{"formula": "MgSiP2O8", "sg": "C2/m, no. 12", "xc": "r2SCAN", "electron effective mass [m_0]": 0.47}
{"formula": "CuGaC4P2N2", "sg": "Cmm2, no. 35", "xc": "PET-OMAD-S (machine-learned potential)", "highest zone-center phonon frequency of the computed cell [cm-1]": 2240}
{"formula": "ZrRhP", "sg": "F-43m, no. 216", "xc": "evGW0@r2SCAN", "computed E_gap [eV]": 1.99}
{"formula": "Cu3AgBr4Cl4", "sg": "C2/m, no. 12", "xc": "LDA", "remark": "doubtful", "average volume per atom [Å³ per atom]": 21.0}
{"formula": "Ta3Ir2NiZnAl2", "sg": "Amm2, no. 38", "xc": "HSE06", "density of electronic states g(E) within roughly 0.2 eV on either side of the Fermi level [states/eV per atom]": 0.206}
{"formula": "TiTa5Pt2", "sg": "P-4m2", "xc": "SG4", "average volume per atom [Å³ per atom]": 16.7}
{"formula": "Ta4AlSi", "sg": "I422, no. 97", "xc": "PET-MAD-S 1.6 (machine-learned potential)", "elastic stiffness c44 [GPa]": 109.2, "ν_VRH": 0.256, "polycrystalline longitudinal sound velocity [km s⁻¹]": 4.876, "transverse wave speed cT in a polycrystalline solid [km s⁻¹]": 2.791, "Debye temperature from elastic wave velocities [K]": 362.9}
{"formula": "NaLiSrSiO4", "sg": "I-4, no. 82", "case": "-3% biaxial strain parallel to (001)", "xc": "r2SCAN", "lattice constant a [Å]": 5.187, "c-axis length [Å]": 6.981, "mass density [g/cm3]": 3.706, "average nearest-neighbor distance ⟨dNN⟩ [Å]": 1.855, "shortest Si–neighbor distance in the first coordination shell [Å]": 1.638, "first-shell Si bond distance (max.) [Å]": 1.638}
{"formula": "InAl5P4As2", "sg": "P3m1, no. 156", "xc": "r2SCAN", "lattice constant a [Å]": 3.964, "c-axis length [Å]": 19.51, "mass density [g/cm3]": 3.275, "average nearest-neighbor distance ⟨dNN⟩ [Å]": 2.407}
{"formula": "Mg2Y", "sg": "P6/mmm, no. 191", "xc": "LDA", "computed E_gap [eV]": 0.00}
{"formula": "Mg2Cd4S3Se3", "sg": "P3m1", "case": "+1% biaxial strain in the (0001) plane", "xc": "HSE06", "computed Eg^dir [eV]": 2.068}
{"formula": "InAsO2", "sg": "R-3m, no. 166", "xc": "SevenNet-l3i5 (machine-learned potential)", "formation energy [eV per atom]": -1.04}